First-principles data

## anti-CdI2-type tantalum hemicarbide
LDA results
density of states within about 0.2 eV of the Fermi level: 0.242 states/eV per atom
mean Fermi velocity: 4.301 10⁵ m/s

## CuO (cupric oxide) [No. 64], started as Cmc21
LDA results
remark: doubtful: differences from other cells or methods may come from unequal k-meshes, smearings or other settings
density of states within about 0.2 eV of the Fermi level: 0.852 states/eV per atom

## AlFeGe [No. 131]
PBEsol results
density of states within about 0.2 eV of the Fermi level: 0.628 states/eV per atom
shear modulus (Hill average): 85.95 GPa
Young's modulus (Hill average): 216.0 GPa
energy relative to the P4/nmm structure: 79.20 meV/atom
Poisson's ratio (Hill average): 0.257
longitudinal speed of sound in a polycrystal: 6.616 km/s

## GeSbZr$_{6}$ [No. 200]
r2SCAN results
density of states within about 0.2 eV of the Fermi level: 1.192 states/eV per atom

## Pb4HgTe5 [I4/mmm], +2% biaxial strain in the (001) plane
vdW-DF-C09 results
remark: doubtful: the average over energy may be far from the value at the Fermi level itself, and can even change the other way
density of states within about 0.2 eV of the Fermi level: 0.175 states/eV per atom

## Al$_{3}$GaLa$_{2}$Ni$_{4}$ [No. 115], on the lattice of La2Pt4GaAl3
PBEsol results
density of states within about 0.2 eV of the Fermi level: 0.964 states/eV per atom

## Ba$_{6}$MgO$_{2}$Pb [No. 225], +2% biaxial strain in the (001) plane, other dimensions held
AM05 results
density of states within about 0.2 eV of the Fermi level: 0.989 states/eV per atom

## EuOBr [P4/nmm], +0.8% uniaxial strain along [001]
rev-vdW-DF2+SOC results
density of states within about 0.2 eV of the Fermi level: 1.753 states/eV per atom
largest spin moment on one atom: 6.034 μB
largest orbital moment on one atom, in size: 1.116 μB

## Ba$_{2}$CdIn$_{7}$ [No. 115]
rSCAN results
density of states within about 0.2 eV of the Fermi level: 0.322 states/eV per atom

## Cu$_{2}$O$_{3}$Pb [No. 65]
WC results
density of states within about 0.2 eV of the Fermi level: 0.327 states/eV per atom

## MgPd$_{2}$Zr [No. 65], +4.5% biaxial strain in the (100) plane
r2SCAN results
density of states within about 0.2 eV of the Fermi level: 0.702 states/eV per atom
energy relative to the unstrained cell: 26.21 meV/atom
mean in-plane stress, positive in tension: 5.144 GPa

## Al$_{4}$PtRu$_{2}$ [No. 166]
LAK results
density of states within about 0.2 eV of the Fermi level: 0.424 states/eV per atom

## WSn4C5 [P3m1]
PBEsol results
density of states within about 0.2 eV of the Fermi level: 0.230 states/eV per atom

## Fe$_{7}$Pt [No. 65], +2% biaxial strain in the (010) plane
PBEsol results
density of states within about 0.2 eV of the Fermi level: 0.992 states/eV per atom
spin polarisation near the Fermi level: 10.98 %
largest spin moment on one atom: 2.625 μB
mean in-plane stress, positive in tension: 6.884 GPa

## ZrCuAl [Imma]
LAK results
density of states within about 0.2 eV of the Fermi level: 1.057 states/eV per atom

## Pt$_{3}$SSe$_{3}$Te$_{2}$ [No. 8], +1% biaxial strain in the (001) plane
PBEsol results
density of states within about 0.2 eV of the Fermi level: 0.323 states/eV per atom
energy relative to the unstrained cell: 2.341 meV/atom
mean in-plane stress, positive in tension: 1.784 GPa